When rhombohedral Co₃VZr₂ in R3̄m is calculated with r2SCAN, the elastic constant C33 is 331.7 GPa, the elastic constant C44 is 52.14 GPa, the Poisson's ratio (Hill average) is 0.306, the longitudinal speed of sound in a polycrystal is 6.080 km/s, the transverse speed of sound in a polycrystal is 3.212 km/s and the elastic Debye temperature is 442.8 K.
We ran vdW-DF3-opt1 on the (100) facet of orthorhombic AGS (AgGaS₂) in Pmn2₁ (7.8 Å thick layer) (remark: doubtful: it includes the strain energy of another functional's geometry) and found that its surface energy is 0.4 J/m2.
We ran LDA on orthorhombic CuGe₂As₃ in Imm2 and found that its volume is 21 Å³/atom.
We ran TASK on Hf2Pd3Ag in P4mm and found that its density of states within about 0.4 eV of the Fermi level is 0.330 states/eV per atom.
When a neutral Ga vacancy in GaAl3N2As2 in Pm (32-atom cell) is calculated with r2SCAN (remark: doubtful: the result may have an error that comes from the set-up or the analysis), the mean outward shift of the defect site's first shell of neighbours is 0.458 Å.
When Ag substituting for Al (site 3 of 4) in NbMoCoAl9 in P312 (1 in 27) is calculated with LDA, the density of states within about 0.4 eV of the Fermi level is 0.700 states/eV per atom.
When tetragonal RuY₂LaCa in P4/mmm is calculated with r2SCAN, the density of states within about 0.4 eV of the Fermi level is 0.983 states/eV per atom.
We ran mTASK on the (10-10) surface of Sc3NiAu2 in P-3m1 (12.1 Å film) and found that its work function is 2.7 eV.
When neutral V_{Mo} (14-fold site) in hexagonal Cr₃Mo₄ in P6/mmm (periodic cell with 28 atoms) is calculated with r2SCAN, the mean outward shift of the defect site's first shell of neighbours is -0.047 Å and the largest shift of a host atom is 0.331 Å.
When trigonal Rh₇Ir₂(112̄0) in P3̄1m (4.6 Å thick layer) is calculated with r2SCAN (remark: doubtful), the density of states within about 0.2 eV of the Fermi level is 1.504 states/eV per atom.
When neutral Y_{Au} in rhombohedral AuRh₃Y₂ in R3̄m (periodic cell with 24 atoms) is calculated with PBEsol, the density of states within about 0.4 eV of the Fermi level is 0.774 states/eV per atom.
We ran HSE03 on hexagonal NiCo₂Ir(112̄0) in P6̄m2 (3.9 Å thick layer) and found that its density of states within about 0.2 eV of the Fermi level is 0.312 states/eV per atom, its spin polarisation near the Fermi level is -15.54 % and its largest spin moment on one atom is 2.308 μB.
When the (010) surface of BeHgS2 in Pmn21 (15.3 Å film) is calculated with TM, the ionization energy is 5.4 eV.
We ran PBEsol on cubic calcium hexafluorozirconate(110) (12.0 Å thick layer) and found that its calculated smallest direct gap is 5.769 eV.
When Al_{Si} in tetragonal Mn₂LaBSi₂ in P4/mmm (1 out of 8) is calculated with PBEsol, the substitution energy is 0.6 eV.
When orthorhombic Mo₆WTa₅(001) in Immm (6.8 Å thick layer) is calculated with PBEsol, the density of states within about 0.2 eV of the Fermi level is 1.109 states/eV per atom.